{"formula": "NbOI2", "sg": "P-1", "xc": "derived from perturbation theory for the dielectric response (r²SCAN)", "maximum principal-axis Born charge Z* for Nb [e]": 8.64, "highest principal index of refraction": 2.97}
{"formula": "R-niobia", "xc": "derived from perturbation theory for the dielectric response (r²SCAN)", "maximum principal-axis Born charge Z* for Nb [e]": 7.40, "highest principal index of refraction": 2.23}